DFT results

| crystal | case | method | remark | formation energy at the Fermi energy of the electrode, using Cl$_{2}$ and O$_{2}$ molecules as chemical potential references [eV] |
|---|---|---|---|---|
| substitutional Cl at the O site in an amorphous HfO$_{2}$ stack between TiN(001) electrodes with 5.2 extra O/nm² | distance to the outermost electrode plane 2.3 Å, interface 1, neighbours: 1 Hf, 1 Ti, sheet density 8.6×10¹³ cm⁻² | LAK | one site in one model; not checked against measurements | 1.38 |